{"formula": "HfIn4Ta", "sg": "P4/mmm, No. 123", "case": "-1% biaxial strain in the (001) plane", "xc": "r²SCAN", "strain normal to the (001) plane [%]": 0.513}
{"formula": "tetragonal lanthanum niobate", "case": "+1.6% biaxial strain in the (001) plane", "xc": "r²SCAN", "strain normal to the (001) plane [%]": -1.355}
{"formula": "CaS2Sr", "sg": "P4/mmm, No. 123", "case": "+1.5% biaxial strain in the (001) plane", "xc": "r²SCAN", "strain normal to the (001) plane [%]": -0.482}
{"formula": "AlGa2Ir3", "sg": "P4/mmm, No. 123", "case": "+1.5% biaxial strain in the (001) plane", "xc": "r²SCAN", "strain normal to the (001) plane [%]": -1.468}
{"formula": "GeSi3", "sg": "P-4m2, No. 115", "case": "+1.5% biaxial strain in the (001) plane", "xc": "r²SCAN", "strain normal to the (001) plane [%]": -1.087}
{"formula": "AlBP2", "sg": "P-4m2, No. 115", "case": "-0.5% biaxial strain in the (001) plane", "xc": "r²SCAN", "strain normal to the (001) plane [%]": 0.291}
{"formula": "Y4Au3Li", "sg": "P4/mmm", "case": "+1.2% biaxial strain in the (001) plane", "xc": "r²SCAN", "strain normal to the (001) plane [%]": -1.057}
{"formula": "Cd2SSe", "sg": "I4_1/amd, No. 141", "case": "+0.75% biaxial strain in the (001) plane", "xc": "r²SCAN", "strain normal to the (001) plane [%]": -0.581}